## low-density amorphous InGaZnO₄ (4.75 g/cm³), O atom (neighbours In at 2.14 Å (which has 5 O), Zn at 2.16 Å (4 O), In at 2.23 Å (5 O), In at 2.28 Å (5 O); 2.33 Å from the defect) at interstitial H (charge 0; as H on metal; nearest metals Zn at 1.7 Å, In at 2.6 Å, In at 2.8 Å, In at 3.0 Å and Ga at 3.2 Å)
LAK on r2SCAN geometries results
remark: a learned potential made the glass; the structure isn't a minimum in HSE06; this form is never the stable one in HSE06
net s spin on the atom (in its PAW sphere): 0.004 electrons
net p spin on the atom (in its PAW sphere): 0.081 electrons

## alpha-quartz SiO₂ in P3₂21, C_O-C_O pair, charge 0, atom: C with 1 C at 1.39 Å and 2 Si at 1.86 to 1.89 Å, part of the defect
r2SCAN results
Bader charge of C (ground state): -1.42 e